Computed values

crystal  space group  theory  remark  formation energy per atom [eV/atom]
Na2Ga2S2TeSe  Pm  r2SCAN meta-GGA  -  -0.82
Cs1 Sc1 Se2  C2/c  PET-OMAD-S (machine-learned potential)  -  -1.49
Cl8 Pb3 Sn1  Cm  SevenNet-l3i5 (machine-learned potential)  -  -1.16
Ru1 Si2 Ti2  Immm  TM  -  -0.83
Al3 Ni2 Rh1  P$\bar{3}$m1  SevenNet-l3i5 (machine-learned potential)  -  -0.81
ordered SrRu$_2$GeAs$_{0.5}$P$_{0.5}$  Amm2  HSE06 hybrid DFT  -  -0.79
MgScCu2Ga2  P-3m1  r2SCAN meta-GGA  -  -0.39
Bi2 Cu1 Mn1 O6  C2/m  optB88-vdW  not the ground state; doubtful: it includes the strain energy of another functional's geometry  -1.43
Al2 Ru1 Ti1  F$\bar{4}$3m  PET-MAD-S 1.6 (machine-learned potential)  -  -0.62
Al1 Cs1 Se3  Cc  HSE06 hybrid DFT  -  -1.06
IrRh3  Pmmm  r2SCAN meta-GGA  -  -0.01
ordered Mg$_{0.5}$Zn$_{0.5}$SnTe$_2$  C2/m  PET-MAD-S 1.6 (machine-learned potential)  -  -0.43
InNbO4  Cmmm  r2SCAN+D3(BJ)  -  -2.47
Zr2Ni4ZnAl  P-3m1  r2SCAN meta-GGA  -  -0.53
Sr2CdSb2  Cmc21  mBEEF  -  -0.95
ordered W$_{0.5}$Mo$_{0.5}$Te$_2$  R3m  r2SCAN meta-GGA  doubtful: it includes the strain energy of another functional's geometry  -0.19
HgZnS2  R3m  r2SCAN meta-GGA  -  -0.57
In1 Mg2 Pt1 Sr1  I4mm  DFT (PBEsol)  -  -0.51
ordered Ba$_{1.5}$Sr$_{0.5}$GeTe$_4$  Pm  SG4  -  -0.97
ordered Sn$_{0.5}$Si$_{0.5}$O$_2$  P1  MACE-MPA-0+D3(BJ) (machine-learned potential)  -  -2.22
Ge1 O8 Sc4  C2/m  r2SCAN+rVV10  -  -3.34
ordered AgIn$_{0.5}$Al$_{0.5}$TeSe  P1  r2SCAN meta-GGA  -  -0.51
Cd5HgS4Se2  C2  PET-OMat-S+D3(BJ) (machine-learned potential)  -  -0.51
Ga1 Ge5  P$\bar{6}$m2  SevenNet-l3i5 (machine-learned potential)  -  0.28